Within DFT-PBE, GeBiSbSe4 (I-4m2) (at 3 GPa) is found to have a calculated E_gap of 0.00 eV.